{"compound": "an O vacancy near the interface of SiO2 on the polar faces of 4H-SiC", "system": "3.1 Å into the amorphous SiO2 from interface 1, the Si face, (0001), of 4H-SiC against SiO2, total charge 0, reaction: Si-Si + NH3 → Si-NH2 + H-Si", "method": "HSE06", "remark": "one path at one site in one model; the bonds that change differ from those named; an end point may not be fully relaxed; the reactants have a lower arrangement; not checked against measurements", "IS energy referenced to the separated reactants, neutral site and gas-phase NH3 [eV]": 0.88}
{"compound": "oxygen vacancy near the a-SiO2/a-InGaZnO4 interface (model 2)", "system": "1.8 Å into the amorphous SiO2 from interface 1, total charge 0, reaction: among the atoms of Si-Si + NH3, a step that breaks Si-H and N-H and forms Si-H and N-H", "method": "HSE06", "remark": "one path at one site in one model; only one step of a longer route, starting from an intermediate; not checked against measurements", "IS energy referenced to the separated reactants, neutral site and gas-phase NH3 [eV]": -1.93, "relative energy of the final state (zero: separated neutral site and NH3 gas molecule) [eV]": -1.93}
{"compound": "regular silicon-silicon bond near the interface of SiO2 with (001) silicon (structural model 2)", "system": "1.9 Å into the Si from interface 1, total charge 0, reaction: Si-Si + NH3 → Si-NH2 + H-Si", "method": "HISS", "remark": "one path at one site in one model; an end point may not be fully relaxed; the path dips below its start; not checked against measurements", "IS energy referenced to the separated reactants, neutral site and gas-phase NH3 [eV]": 0.31}